| Crystal | Symmetry | Functional | Result | observed |
|---|---|---|---|---|
| HgTe | F-43m | r²SCAN | enthalpy of formation -0.19 eV atom⁻¹ | formation enthalpy -7.6 kcal/mol (298 K) |
| SrPbTi2O6 | I-42m | SevenNet-0 (machine-learned potential) | wavenumber of the lowest-lying optical phonon at the Brillouin zone centre (negative if imaginary) -153.8 cm^-1 | - |
| double perovskite Cs2CuBiCl6 | Fm-3m | SevenNet-l3i5 (machine-learned potential) | V/N 29.9 Å^3/atom | - |
| Cd2FeClBr5 | P3m1 | rVV10 | volumetric mass density 4.852 g cm⁻³; ⟨dNN⟩ 2.738 Å; cell parameter a 3.923 Å; lattice parameter c 18.38 Å; Cd-site bond length averaged over the 6 nearest neighbours 2.776 Å | - |